Computed values

crystal & symmetry & case & theory & remark & result & experiment \\
\hline
rhombohedral Cu$_{3}$Ni$_{4}$ & R$\bar{3}$m & - & DFT (r2SCAN) & - & bulk modulus 192 GPa & - \\
KTaO3 & Pm-3m & - & HSEsol & - & computed bandgap energy 3.5 eV & band gap = 3.65 eV (cubic perovskite, 77 K, second of two analyses of same data, Faraday effect) \\
(01$\bar{1}$2)-oriented rhombohedral AlFe$_{3}$Ge surface & R$\bar{3}$m & - & DFT (r2SCAN) & - & work function 4.5 eV & - \\
Ti3V2Si3 & P63/mcm & - & DFT (r2SCAN) & - & average formation energy E$_{f}$ for a vacancy set 2.83 eV & - \\
Nb4NiBi2 & I4/mcm & - & DFT (r2SCAN) & with spin-orbit coupling & E$_{hull}$ (compound itself excluded from the hull) 40 meV per atom & - \\
hexagonal Ni$_{2}$CaSi & P6$_{3}$/mmc & - & r2SCAN+rVV10 & - & total magnetic moment per atom 0.0 μ_B/atom & - \\
orthorhombic InAc$_{2}$Te & Cmcm & - & DFT (r2SCAN) & - & crystal density 7.74 g/cm^3; E$_{hull}$ (compound itself excluded from the hull) 6 meV per atom; cohesive energy of the solid 4.14 eV atom⁻¹; DOS at E$_{F}$ 0.34 per eV per atom & - \\
tetragonal Sn$_{3}$PdSr & I4mm & - & DFT (r2SCAN) & - & total magnetic moment per atom 0.0 μ_B/atom & - \\
tetragonal GaGe$_{2}$Sb & I$\bar{4}$2d & Br in an interstitial position & a hydrogen-like model (on r2SCAN+rVV10's band mass) & a hydrogen-like estimate & donor transition level below the conduction band minimum 0.00 eV; trap depth of the deepest defect level, relative to the nearest band edge 0.00 eV & - \\
tetragonal CaK$_{2}$H$_{4}$ & I4/mmm & - & DFT (r2SCAN) & - & average volume per atom 20 Å³ per atom & - \\
orthorhombic ZrCaO$_{3}$ & - & - & r2SCAN+rVV10 & - & crystal density 4.65 g/cm^3; cohesive energy of the solid 7.00 eV atom⁻¹ & density = 4.621 g/cm³ (perovskite type, X-ray cell volume) \\
AuAl15Bi8As8 & C2 & - & r2SCAN+rVV10 & - & E$_{f}$ -0.2 eV atom⁻¹ & - \\
Mg3ZnS4 & P-43m & - & hybrid DFT (HSE06) & - & total magnetic moment per atom 0.0 μ_B/atom & - \\
(151)-oriented orthorhombic Ag$_{2}$Mg$_{2}$Li surface & Cmcm & - & DFT (r2SCAN) & - & work function 3.8 eV & - \\
orthorhombic MgBaTe$_{2}$ & Pnma & - & r2SCAN+rVV10 & - & elastic shear modulus 19 GPa; E 47 GPa & - \\
(0001)-oriented rhombohedral Nb$_{6}$Sr$_{7}$O$_{21}$ surface & R$\bar{3}$ & - & DFT (r2SCAN) & - & surface energy 0.8 J m⁻² & - \\
(11$\bar{2}$2)-oriented hexagonal BiZnCs surface & P$\bar{6}$m2 & - & RPBE & - & ionization potential 3.1 eV & - \\
K3P & P63/mmc & - & HSE06+D3 & - & computed bandgap energy 1.0 eV & - \\
orthorhombic ZnMgS$_{2}$ & Pna2$_{1}$ & - & DFT (r2SCAN) & - & optical dielectric constant calculated with r2SCAN 4.49 & - \\
chalcopyrite InAgTe$_{2}$ & - & without spin polarization & hybrid DFT (HSE06) & - & computed minimum vertical gap between the valence and conduction bands 0.99 eV; crystal density 5.80 g/cm^3 & InAgTe2 (I-42d): smallest direct gap = 1.12 eV (300 K, absorption); InAgTe2 (chalcopyrite, I-42d): density = 6.12 g/cm³ (X-ray) \\
tetragonal BiZnBaAs & I4/mmm & Br in an interstitial position & r2SCAN+rVV10 & - & binding energy of a single interstitial Br atom -0.24 eV; volume change on inserting one Br atom 60.5 Å^3; total magnetic moment of the cell with one extra Br atom relative to the pristine cell 0.00 μB & - \\
(110)-oriented cubic OsReHf$_{2}$ surface & Fm$\bar{3}$m & - & DFT (r2SCAN) & - & work function 4.5 eV & - \\
MgTa2O6 & P42/mnm & Sb on Mg's site & the study of a defect in HSE06 (with r2SCAN's lattice and size correction) & - & deepest defect level from the nearest band edge (HSE06) 1.37 eV & - \\
Ba3InN & C2/m & - & DFT (r2SCAN) & - & crystal density 4.95 g/cm^3; E$_{hull}$ (compound itself excluded from the hull) -11 meV per atom; cohesive energy of the solid 3.26 eV atom⁻¹; DOS at E$_{F}$ 0.42 per eV per atom & - \\
Ca12PbTi11(BO3)24 & P-1 & - & DFT (r2SCAN) & - & crystal density 3.45 g/cm^3; E$_{hull}$ (compound itself excluded from the hull) 6 meV per atom; cohesive energy of the solid 6.57 eV atom⁻¹ & - \\
rhombohedral Y$_{2}$AsS & R$\bar{3}$m & - & r2SCAN, from the Fermi surface & - & mean free-carrier plasma frequency ω$_{pl}$ 4.99 eV & - \\
tetragonal Hf$_{3}$Se$_{2}$ & I4/mmm & - & DFT (r2SCAN) & - & average volume per atom 22 Å³ per atom & - \\
Sc2CoGa8 & P4/mmm & (001) surface, no spin & DFT (r2SCAN) & - & surface energy 1.1 J m⁻² & - \\
(111)-oriented tetragonal Al$_{2}$ZnV surface & P4/mmm & - & BEEF-vdW, on RPBE's structures & - & adsorption energy ΔE_H calculated with the BEEF-vdW functional -0.24 eV; BEEF-vdW adsorption energy of OH -0.96 eV; difference in adsorption energies (H minus OH) at the BEEF-vdW level 0.72 eV & - \\
CsAg3Cu4Al8Te16 & I-4 & - & DFT (r2SCAN) & - & E$_{f}$ -0.4 eV atom⁻¹ & - \\
cubic CoV & Pm$\bar{3}$m & double counting: fixed, kelvin: 600 & r2SCAN+DMFT at 600 K with a fixed double counting & - & DMFT magnetic-ion character of the band-edge states (lesser of the two edge values, 0 if there is no gap or a broad band defines it) 0.00 % & - \\
hexagonal CuNiMg$_{4}$ & P6$_{2}$22 & compare: mixture & DFT (LDA) & - & LDA equilibrium volume 16.36 Å³ per atom; energy of formation ΔE$_{f}$ (DFT-LDA) -0.144 eV atom⁻¹ & - \\